Simulation summary

r2SCAN meta-GGA run on AgCuIn2S4 [I-4] finished: slope of Eg versus pressure = 39.1 meV/GPa, calculated bandgap volume deformation potential αV = -2.60 eV, calculated aV (lowest direct gap) = -2.60 eV, B = 66.5 GPa
r2SCAN meta-GGA run on tetragonal In₂IrO₆ [P4₂/mnm] finished: slope of Eg versus pressure = -3.6 meV/GPa, calculated bandgap volume deformation potential αV = 0.66 eV, calculated aV (lowest direct gap) = 0.85 eV, slope of ln(magnetic moment) vs. ln(volume) = 1.02, B = 187 GPa
r2SCAN meta-GGA run on 6H-zinc selenide [P6₃mc] finished: slope of Eg versus pressure = 66.0 meV/GPa, calculated bandgap volume deformation potential αV = -4.30 eV, calculated aV (lowest direct gap) = -4.30 eV, B = 65.1 GPa; vs lab value: ZnSe (F-43m): bulk modulus = 64 GPa; ZnSe (zincblende, F-43m): pressure slope of the gap = 70 meV/GPa (direct gap)
r2SCAN meta-GGA run on MgRh2Se4 [Fd-3m] finished: slope of Eg versus pressure = 10.2 meV/GPa, calculated bandgap volume deformation potential αV = -0.91 eV, calculated aV (lowest direct gap) = -0.62 eV, B = 88.6 GPa
r2SCAN meta-GGA run on rhombohedral Ca₁₃Y₆F₄₃ [R3] finished: slope of Eg versus pressure = 3.7 meV/GPa, calculated bandgap volume deformation potential αV = -0.34 eV, calculated aV (lowest direct gap) = -1.63 eV, B = 91.5 GPa
r2SCAN meta-GGA run on tetragonal Li₄NH (lithium nitride hydride) [I4₁/a] finished: slope of Eg versus pressure = -15.7 meV/GPa, calculated bandgap volume deformation potential αV = 0.74 eV, calculated aV (lowest direct gap) = 0.72 eV, B = 46.9 GPa
r²SCAN+U run on Sr2Cu2FeAlO7 [Ima2] finished: slope of Eg versus pressure = 10.6 meV/GPa, calculated bandgap volume deformation potential αV = -1.28 eV, calculated aV (lowest direct gap) = -1.24 eV, slope of ln(magnetic moment) vs. ln(volume) = 0.08, B = 121 GPa
r²SCAN+rVV10 run on tetragonal Sr₈AuAs₅ [I4̄] finished: slope of Eg versus pressure = -15.9 meV/GPa, calculated bandgap volume deformation potential αV = 0.63 eV, calculated aV (lowest direct gap) = 0.52 eV, B = 39.4 GPa